Computed values

| Crystal | Symmetry | Case | lab value | Functional | Remark | Result |
|---|---|---|---|---|---|---|
| CsLi₂Sb(100) slab | Pmmn, no. 59 | slab thickness = 19.1 Å | - | HSE06 | - | calculated minimum direct energy gap 1.626 eV |
| WMo₂S₄Te₂ | Cm, no. 8 | 2D sheet, 2L | - | HSE06+D3 | - | calculated minimum direct energy gap 1.990 eV |
| CdZn₄Se₄Te | Imm2, no. 44 | - | - | HSEsol | - | calculated minimum direct energy gap 1.496 eV |
| Ca3InN3 | P63/m | (0001) surface, 5.0 Å film | - | HSE06 | - | calculated minimum direct energy gap 1.928 eV |
| calcium titanium trioxide(101̄1) slab | R3̄, no. 148 | slab thickness = 8.7 Å | bulk CaTiO3 (orthorhombic perovskite, Pnma): smallest direct gap = 3.5 eV (Gamma-Gamma, approximate) | HSE06 | - | calculated minimum direct energy gap 4.936 eV |
| CsC(010) slab | Pnma, no. 62 | slab thickness = 9.8 Å | - | PBEsol | doubtful: the cells may differ in a second way, such as a distortion that only some of them made, so their differences needn't come from the stated change | calculated minimum direct energy gap 2.248 eV |
| Ga₂AlAsTe₃(010) slab | Cm, no. 8 | slab thickness = 10.2 Å | - | HSE06 | - | calculated minimum direct energy gap 1.408 eV |
| Ra₂ZrO₄(100) slab | I4/mmm, no. 139 | slab thickness = 10.5 Å | - | HSE06 | - | calculated minimum direct energy gap 3.388 eV |
| Cd3HgS3Se | Cm | (010) surface, 8.4 Å film | - | HSE06 | - | calculated minimum direct energy gap 2.375 eV |
| CaMgSb2 | - | (100) film, about 9 Å thick ({100} on the underlying tetragonal axes), with Zn for the outermost Mg | - | HISS | - | calculated minimum direct energy gap 0.754 eV |
| RbK₂Cl₃(010) slab | Immm, no. 71 | slab thickness = 6.4 Å | - | PBE0@PBE | - | calculated minimum direct energy gap 6.789 eV |
| Sn₂OFBr(110) slab | Cmme, no. 67 | slab thickness = 7.7 Å | - | HISS | - | calculated minimum direct energy gap 2.902 eV |
| FrK₂As(110) slab | Fm3̄m, no. 225 | slab thickness = 11.7 Å | - | HSE06 | - | calculated minimum direct energy gap 0.425 eV |
| ordered GaSe₀.₇₅S₀.₂₅ | C2/m, no. 12 | 2D sheet, 2L | - | HISS+SOC | - | calculated minimum direct energy gap 2.786 eV; mh* (harmonic average over directions) 5.884 m_0 |
| Sr5SSe4 | I4/mmm | (100) surface, 6.5 Å film | - | HISS | - | calculated minimum direct energy gap 2.135 eV |
| ordered Sr₀.₅Ca₀.₅O₂(010) slab | C2/m, no. 12 | slab thickness = 9.5 Å | - | HSE06 | - | calculated minimum direct energy gap 3.873 eV |
| Sb₂AsS₂ | C2/m, no. 12 | 2D sheet, 1-layer | - | HISS+SOC | - | calculated minimum direct energy gap 1.907 eV |
| CsY₂TlSe₄(112̄0) slab | P6̄m2, no. 187 | slab thickness = 4.1 Å | - | PBEsol | - | calculated minimum direct energy gap 2.376 eV |
| RaAg2SiSe4 | I222 | - | - | HLE16 | - | calculated minimum direct energy gap 2.213 eV |
| MgS2 | R-3m | - | - | r2SCAN | - | calculated minimum direct energy gap 1.476 eV |
| KLi2LuSb2 | P-3m1 | (11-20) surface, 6.9 Å film | - | HSEsol | - | calculated minimum direct energy gap 1.504 eV |
| HgZn2SSe2 | Cm | (010) surface, 4.0 Å film | - | HISS | - | calculated minimum direct energy gap 3.232 eV |
| Ga5N2P2As | Imm2 | (100) surface, 3.6 Å film | - | HISS | - | calculated minimum direct energy gap 1.695 eV |
| Zr₂TiSe₆ | P3̄1m, no. 162 | 2D sheet, 2L | - | rev-vdW-DF2 | doubtful: the gap is so narrow that the bands may be crossed or inverted | calculated minimum direct energy gap 0.548 eV |